* bare alpha-Al2O3(0001), ligand transfer O* + BBr3 → O-BBr2* + Br*, which hands Br to a top Al atom (originally bonded to 3 O), surface unit cell of 1.37 nm²: r²SCAN+rVV10 bond distance of the new Br–Al bond in the final state 2.29 Å, bond distance of the new B–O bond in the final state 1.38 Å